Simulation summary

Y$_2$Rh$_3$Sn$_5$ in No. 36 by r2SCAN with spin-orbit coupling -> average band spin splitting at the Fermi energy calculated with r2SCAN 21 meV
BiPtSe in No. 198 by r2SCAN with spin-orbit coupling -> average band spin splitting at the Fermi energy calculated with r2SCAN 60 meV